First-principles data

* Y2Ru (I4/mcm), species: H2: r2SCAN energy given off on taking up H2 2.09 eV per molecule, mass that the first step takes up as H2 0.36 %
* cubic double perovskite Ba<sub>2</sub>YIrO<sub>6</sub>, species: H2: r2SCAN energy given off on taking up H2 1.82 eV per molecule, mass that the first step takes up as H2 0.77 %